Simulation summary

SrMg2F6 (P-31m), (11-20) facet, t_film = 10.5 Å
functional: HSE12
computed bandgap energy: 8.79 eV

Tl2ReCl6 (Fm-3m), Te(Cl), 1 out of 24
functional: LAK
remark: not the ground state
total magnetic moment per cell: 11 μ_B
highest spin magnetic moment among all atomic sites: 2.599 μ_B

KAgC2 (P4/mmm), (110) facet, t_film = 6.0 Å
functional: TASK
ionization energy: 5.18 eV

SnPb2Cd2S5 (Cm)
functional: PET-MAD-S 1.6+D3(BJ) (machine-learned potential)
atomic volume: 23.4 Å³/atom